{"compound": "Sc4Ru3Ir", "space_group": "Im-3m", "method": "revTPSS", "remark": "doubtful: it includes the strain energy of another functional's geometry", "excess enthalpy over a mechanical mixture of Pm-3m ScIr and Pm-3m ScRu [meV/atom]": -26.59}